crystal  symmetry  theory  B_0 [GPa]
In2GaNSb2  #115  PET-OMat-S (machine-learned potential)  54
Tl2GaAl2N5  #119  PET-OMAD-S+D3(BJ) (machine-learned potential)  160
Hf2Co3Al  #166  DFT-PBEsol  188
W2TiMoSi4  #6  MACE-MPA-0 (machine-learned potential)  199